{"compound": "gas-phase reaction HfCl2(OiPr)2 → HfCl(OiPr)2 + Cl", "method": "PBE0-D3(BJ)", "Hf-Cl internuclear distance to the outgoing ligand in the undissociated reactant [Å]": 2.352, "overall Wiberg-Mayer bond order between the leaving ligand and the rest of the complex": 0.93, "relaxed force constant (1/compliance constant) of the scissile bond [N/m]": 224, "q_Bader(leaving ligand) in the reactant [e]": -0.68, "vertical electronic dissociation energy (unrelaxed fragments) [kJ/mol]": 540}
{"compound": "gas-phase reaction HfCl3(acac) → HfCl2(acac) + Cl", "system": "acac: acetylacetonato", "method": "PBE0-D3(BJ)", "Hf-Cl internuclear distance to the outgoing ligand in the undissociated reactant [Å]": 2.358, "overall Wiberg-Mayer bond order between the leaving ligand and the rest of the complex": 0.95, "relaxed force constant (1/compliance constant) of the scissile bond [N/m]": 214, "q_Bader(leaving ligand) in the reactant [e]": -0.66, "vertical electronic dissociation energy (unrelaxed fragments) [kJ/mol]": 556}
{"compound": "the gas-phase reaction HfCl3(OtBu) → HfCl2(OtBu) + Cl", "method": "PBE0-D3(BJ)", "Hf-Cl internuclear distance to the outgoing ligand in the undissociated reactant [Å]": 2.329, "overall Wiberg-Mayer bond order between the leaving ligand and the rest of the complex": 0.99, "relaxed force constant (1/compliance constant) of the scissile bond [N/m]": 241, "q_Bader(leaving ligand) in the reactant [e]": -0.65, "vertical electronic dissociation energy (unrelaxed fragments) [kJ/mol]": 538}
{"compound": "the gas-phase reaction HfCp2Cl2 → HfCp2Cl + Cl", "method": "PBE0-D3(BJ)", "Hf-Cl internuclear distance to the outgoing ligand in the undissociated reactant [Å]": 2.399, "overall Wiberg-Mayer bond order between the leaving ligand and the rest of the complex": 0.89, "relaxed force constant (1/compliance constant) of the scissile bond [N/m]": 179, "q_Bader(leaving ligand) in the reactant [e]": -0.68, "vertical electronic dissociation energy (unrelaxed fragments) [kJ/mol]": 495}